DFT results

interstitial O in amorphous In-Ga-Zn oxide (In:Ga:Zn = 4:2:3), charge -1, with O bonded to Zn at 1.94 Å, In at 2.19 Å, In at 2.32 Å; DFT-r2SCAN (remark: a learned potential made the glass; a lower form of another sort isn't counted; the holes would rather be in the valence band); q_Bader of that O -0.92 e